According to DFT (r2SCAN), weberite GaCuNa2F7 has an electron mass parallel to the a-axis of 10 m₀ and an electron mass parallel to the b-axis of 14 m₀.

According to r²SCAN+rVV10, ZnSr2Sb2 (space group Cmc2_1) has an electron mass parallel to the a-axis of 0.13 m₀, an electron effective mass along [001] of 0.66 m₀ and an electron mass parallel to the b-axis of 1.1 m₀.

According to r²SCAN+rVV10, CePbNa2Se4 (space group P2/m) has an electron mass parallel to the b-axis of 6.4 m₀.

According to DFT (r2SCAN), BaAg2SnF8 (space group P2/m) has an electron effective mass m_e* at 6° from the (001) normal of 0.53 m₀, an electron mass parallel to the b-axis of 0.55 m₀ and an electron effective mass in a direction tilted 6 degrees from the a axis of 0.61 m₀.

At the r²SCAN+U level, VCrGa2O6 (space group R3) shows an in-plane (ab) electron effective mass of 8.0 m₀ and an electron effective mass along [001] of 5.9 m₀.

At the r²SCAN+rVV10 level, Sm2PrRb3Te6 (space group C2/m) shows an electron mass parallel to the b-axis of 0.42 m₀, an electron mass parallel to the a-axis of 0.42 m₀ and an effective electron mass along c* of 0.72 m₀.

At the r²SCAN+rVV10 level, HgBa2Sb2 (space group Cmc2_1) shows an electron mass parallel to the b-axis of 0.10 m₀, an electron effective mass along [001] of 0.21 m₀ and an electron mass parallel to the a-axis of 0.23 m₀.

At the DFT (r2SCAN) level, Ti2PdBa4O10 (space group Cmce) shows an electron effective mass along [001] of 1.5 m₀, an electron mass parallel to the a-axis of 3.5 m₀ and an electron mass parallel to the b-axis of 10 m₀.

At the r²SCAN+rVV10 level, C8H7NO3S (space group P21/m) shows a m_e* (3° from a*) of 5.4 m₀, an electron mass parallel to the b-axis of 5.8 m₀ and an electron effective mass m_e* at 3° from c of 14 m₀.

At the DFT (r2SCAN) level, CsK2Mg2F7 (space group I4/mmm) shows an in-plane (ab) electron effective mass of 0.56 m₀ and an electron effective mass along [001] of 0.71 m₀.

At the DFT (r2SCAN) level, Ca7NbSi2N9 (space group P21/m) shows an electron mass parallel to the b-axis of 0.39 m₀, an electron effective mass m_e* at 40° from c of 0.95 m₀ and a m_e* (40° from a*) of 2.4 m₀.

According to r²SCAN+U+rVV10, Mn2TlCs3Br8 (space group P-3m1) has an in-plane (ab) electron effective mass of 2.0 m₀ and an electron effective mass along [001] of 11 m₀.

According to DFT (r2SCAN), Au2SrP4 (space group Fddd) has an electron mass parallel to the a-axis of 0.24 m₀, an electron mass parallel to the b-axis of 0.41 m₀ and an electron effective mass along [001] of 0.76 m₀.

At the r²SCAN+rVV10 level, C6H15NO2 (space group P-1) shows an effective electron mass at 26° to the [1−1−1] direction of 1.1 m₀, an effective electron mass at 5° to the [111] direction of 1.8 m₀ and an effective electron mass at 16° to the [01−1] direction of 11 m₀.

According to r²SCAN+rVV10, HgLiRbS2 (space group I-4m2) has an in-plane (ab) electron effective mass of 0.25 m₀ and an electron effective mass along [001] of 0.23 m₀.

At the r²SCAN+rVV10 level, KCu2InCl8 (space group P-1) shows an electron effective mass at 6° from the b axis of 8.6 m₀ and an electron effective mass m_e* at 9° from c of 10 m₀.